crystal & symmetry & case & method & phonon frequency below which 50% of the heat is carried [cm-1] & phonon frequency below which 90% of the heat is carried [cm-1] \\
\hline
HfZr$_{2}$Ni$_{4}$Bi$_{2}$Sb$_{2}$ & I$\bar{4}$2m, no. 121 & T/K = 300 & DFT-r2SCAN & 48 & 122 \\
Pr2O3 & Ia-3 & at 600 K & DFT-r2SCAN & 44 & 106 \\
ZnSi64 & P-43m & at 600 K & DFT-r2SCAN & 67 & 217 \\
Mg$_{7}$NiO$_{8}$ & P4/mmm, no. 123 & T/K = 600 & r²SCAN+U & 106 & 360 \\
GaAlP$_{2}$ & P$\bar{4}$m2, no. 115 & T/K = 300 & DFT-r2SCAN & 62 & 165 \\
SmBi2O4Br & P4/mmm & at 300 K & DFT-r2SCAN & 54 & 263 \\
Ba3P3N7 & P2/c & at 600 K & DFT-r2SCAN & 52 & 510 \\
Mg2HgCdS4 & I-42m & at 300 K & DFT-r2SCAN & 59 & 148 \\